Simulation summary

| formula | symmetry | system | lab value | functional | energy of formation [eV/atom] |
|---|---|---|---|---|---|
| orthorhombic YPtIn | Pnma | - | - | DFT (PBE) | -0.97 |
| CsVO3 | Imma | - | - | DFT (r2SCAN) | -2.52 |
| tetragonal ordered Ta1.5Nb0.5S | P4mm | - | - | r2SCAN+rVV10 | -0.74 |
| tetragonal rubidium tantalate | P4mm | - | - | DFT (r2SCAN) | -2.83 |
| KAlTiO4 | P31c | - | - | hybrid DFT (HSE06) | -2.94 |
| rhombohedral Eu2PtPCl | R3m | - | - | DFT (r2SCAN) | -1.72 |
| Si2H6ICl | Cm | - | - | r2SCAN+D4 | -0.25 |
| tetragonal lithium orthomolybdate | I-42d | - | Li2MoO4 (R-3): formation enthalpy = -363.36 kcal/mol (298 K) | DFT (PBE) | -2.18 |
| monoclinic RbBiZrS4 | P2/m | - | - | r2SCAN+rVV10 | -1.31 |
| tetragonal Gd2NiSb4 | P-4m2 | - | - | r2SCAN+rVV10 | -0.85 |
| RbZnPS4 | I-4 | - | - | r2SCAN+rVV10 | -0.84 |
| tetragonal ZrAsS | P4/nmm | - | - | DFT (r2SCAN) | -1.28 |
| tetragonal K2FeGaO4 | I-4 | - | - | r2SCAN+rVV10 | -1.92 |
| Na4SiS4 | P-43m | - | - | r2SCAN+rVV10 | -0.97 |
| orthorhombic cobalt fluoride hydroxide | Pnma | - | - | r2SCAN+U+rVV10 | -1.62 |
| rhombohedral Sr3I2Cl4 | R-3m | - | - | r2SCAN+rVV10 | -2.59 |
| orthorhombic PdBe2 | Fddd | - | - | DFT (r2SCAN) | -0.41 |
| LiAlVF6 | P42nm | - | - | r2SCAN+U | -3.44 |
| orthorhombic NbNiBe | Pnma | no spin | - | DFT (r2SCAN) | -0.30 |
| tetragonal TlAg2VO4 | I-42m | - | - | DFT (r2SCAN) | -1.41 |
| monoclinic La2ScAlO6 | P2_1/c | - | - | DFT (r2SCAN) | -3.71 |
| orthorhombic ThIrPdPt | Pmmm | - | - | DFT (r2SCAN) | -0.90 |
| tetragonal ScRh4Al4Si4 | I4/mmm | - | - | DFT (PBE) | -0.63 |
| monoclinic divanadium pentoxide | Cc | - | V2O5 (Pmmn): formation enthalpy = -370.6 kcal/mol (298.15 K) | r2SCAN+rVV10 | -2.48 |
| monoclinic La2CoTiO6 | C2/m | - | - | r2SCAN+U | -3.24 |
| BaReO3Cl3 | P1 | - | - | DFT (r2SCAN) | -2.00 |
| tetragonal caesium calcium chloride | I4/mcm | - | - | r2SCAN0 | -2.66 |
| orthorhombic InAl2P3 | Cmc2_1 | - | - | hybrid DFT (HSE06) | -0.60 |
| TaRu3B | Pm-3m | - | - | DFT (PBE) | -0.32 |
| monoclinic RbNb2MoRe3Te6 | Pm | - | - | DFT (r2SCAN) | -0.45 |
| triclinic CaMoF6 | P-1 | - | - | r2SCAN+U | -3.31 |
| Cs2LiLuBi2 | P-4m2 | - | - | DFT (r2SCAN) | -0.74 |